WNb4 (I4/m) | optB88-vdW | theoretical band gap: 0.00 eV
AlCuBe2Te4 (I-42m) | TASK | theoretical band gap: 2.44 eV
Nb5Ti4 (P-3m1) | SG4 | theoretical band gap: 0.00 eV
BiGaPt2Zr2 (I-42d), (110)-plane biaxial strain: +2%, cell clamped out of plane | DD-r²SCANH+SOC | theoretical band gap: 1.07 eV
SrAu3 (R-3m) | r²SCAN | theoretical band gap: 0.00 eV
BiPbSbTe4 (P2_1/m) | LDA | theoretical band gap: 0.38 eV
GeSnC (Ima2) | SOGGA11 | theoretical band gap: 0.00 eV
Ru2NpGe2 (I4/mmm) | HISS | theoretical band gap: 0.00 eV
C5H8NO3PS (P2_1/c), under 4.5 GPa pressure | TASK | theoretical band gap: 3.21 eV
GaIn7Se4S4 (P3m1), -1.5% uniaxial deformation along [0001] | HSE06+D3 | theoretical band gap: 1.36 eV
Al5NiTi4 (P4/mmm) | GGA-PBEsol | theoretical band gap: 0.00 eV
Al3Ni2CoZr2Hf (Amm2), -1% isotropic strain within the (001) plane | r²SCAN | theoretical band gap: 0.00 eV
Mn3VTe8 (R-3m) | BEEF-vdW | theoretical band gap: 0.00 eV
NaCaLaBr6 (P3), on the lattice of NaSrLaBr6 | HSE06 | theoretical band gap: 5.15 eV
CrCo2Sn (Fm-3m) | HSE06 | theoretical band gap: 0.00 eV
Pd2PtFeMn2 (P4mm), -1.5% uniaxial deformation along [110] | GGA-PBEsol (remark: not the ground state) | theoretical band gap: 0.00 eV
Ge2AlTaO6 (R-3), 0% unlike-species pairs, R-3 ordering | HSE06 | theoretical band gap: 1.95 eV
NbHfS4 (P-3m1), with the lattice vectors of HfNbSe4 | rVV10 | theoretical band gap: 0.00 eV
Pt4In3Sn (I4/mmm) | optPBE-vdW | theoretical band gap: 0.00 eV
PtCoIr2 (P4mm), AFM ↑↑↓↓ | GGA-PBEsol | theoretical band gap: 0.00 eV
wurtzite CdS (P6_3mc), +1% isotropic strain within the (10-10) plane | rSCAN | theoretical band gap: 1.42 eV [experimental value: unstrained CdS (hexagonal, P63mc): band gap 2.42 eV]
tetragonal CaTiO3 (I4/mcm), -2.25% uniaxial strain along [001] | SCAN0 | theoretical band gap: 4.89 eV [experimental value: unstrained CaTiO3 (perovskite, Pnma): band gap 3.5 eV (approximate)]
C6H4Br2S (P2_1/c), under 1.5 GPa pressure | HSE06+D3 | theoretical band gap: 3.47 eV
Mo3Ti (Immm) | HSE06 | theoretical band gap: 0.00 eV